First-principles data

| Crystal | Symmetry | Case | Theory | Remark | Result |
|---|---|---|---|---|---|
| V5Ta | P-62m | - | PBEsol | - | density of states within about 0.2 eV of the Fermi energy 1.577 states/eV per atom |
| Sr2HgSn | P4/mmm | P4/mmm order with 33% unlike pairs | GAM | doubtful: it includes the strain energy of another functional's geometry | energy relative to the ordered Fm-3m structure 45.69 meV per atom |
| WRhNiAg intermetallic | P4mm, no. 99 | - | PBEsol | - | formation enthalpy 0.3 eV atom⁻¹ |
| lanthanum cobalt silicide LaCoSi2 | Cmcm, no. 63 | - | vdW-DF-C09 | doubtful: it includes the strain energy of another functional's geometry | formation enthalpy -0.7 eV atom⁻¹ |
| SrMnIrAs2 | F222 | -1.6% uniaxial strain along [001] | PBEsol | - | longest Ir–X distance (X = first-shell neighbor) 2.434 angstrom; mean strain normal to the load axis 0.530 % |
| AlNbRu2Co2 | Imm2 | - | HSE06 | - | calculated band gap 0.0 eV |
| MoSiGe | P3_212, no. 153 | (11-20) biaxial strain, ε = +0.75% | r2SCAN | - | cell length a 4.717 angstrom; unit cell dimension c 6.730 angstrom; D_calc 7.599 g/cm^3; mean nearest-neighbour (NN) spacing 2.615 angstrom; distance from germanium to the closest atom in its first coordination shell 2.613 angstrom; longest Ge–X distance (X = first-shell neighbor) 2.767 angstrom |
| tetradymite-type Bi2Te2Se | R-3m, no. 166 | - | rVV10 | - | atomic volume 34 Å3/atom |